Simulation summary

Within DFT-r2SCAN, CoZr4N4 [P4/nmm] is found to have a density of 7.32 g/cm³, a cohesive energy of 6.88 eV/atom and a states at Fermi level of 0.27 per eV per atom.
RuReBr2Cl4 [C2/m] was studied in r2SCAN+rVV10, where its density equals 4.94 g/cm³, its energy above competing phases equals 63 meV/atom and its cohesive energy equals 3.53 eV/atom.
LuIr2Si [R-3m] was studied in DFT-PBE, where its density equals 14.71 g/cm³, its energy above competing phases equals 15 meV/atom, its cohesive energy equals 6.80 eV/atom and its states at Fermi level equals 0.44 per eV per atom.
V2Re3Ru2Al3 [R-3m] (no spin) was studied in DFT-r2SCAN, where its density equals 11.44 g/cm³, its cohesive energy equals 5.93 eV/atom and its states at Fermi level equals 0.72 per eV per atom.
Within DFT-r2SCAN, antifluorite K2PtCl6 is found to have a density of 3.43 g/cm³ and a cohesive energy of 3.15 eV/atom. When it is measured, the density is 3.5 g/cm³.
Within DFT-PBE, ZrSiH [Cmcm] is found to have a density of 5.37 g/cm³, an energy above competing phases of 106 meV/atom, a cohesive energy of 4.87 eV/atom and a states at Fermi level of 0.39 per eV per atom.
Ba2SrWO6 [R-3] was studied in DFT-r2SCAN, where its density equals 6.73 g/cm³, its energy above competing phases equals -36 meV/atom and its cohesive energy equals 6.08 eV/atom.
Within DFT-r2SCAN, Cs2LiAlH6 [P-3m1] is found to have a density of 3.13 g/cm³, an energy above competing phases of -25 meV/atom and a cohesive energy of 2.44 eV/atom.
Bi2O3 [Pnma] was studied in DFT-PBE, where its density equals 9.22 g/cm³, its energy above competing phases equals 48 meV/atom and its cohesive energy equals 4.03 eV/atom. Experiment gives Bi2O3 (P21/c) a cohesive energy of 1735.6 kJ/mol (298 K, standard enthalpy of atomisation). Experiment gives Bi2O3 (α (bismite), P21/c) a density of 9.371 g/cm³ (298 K, X-ray density).
Within DFT-r2SCAN, ilmenite-type LiNbO3 [R-3] is found to have a density of 4.41 g/cm³, an energy above competing phases of 31 meV/atom and a cohesive energy of 6.07 eV/atom. When LiNbO3 (R3c) is measured, the density is 4.61 g/cm³.
V2B4O11 [P1] was studied in r2SCAN+U, where its density equals 1.06 g/cm³ and its energy above competing phases equals 55 meV/atom.
Ni11Zn [C2/m] was studied in DFT-r2SCAN, where its density equals 9.22 g/cm³, its energy above competing phases equals 9 meV/atom, its cohesive energy equals 4.42 eV/atom and its states at Fermi level equals 1.04 per eV per atom.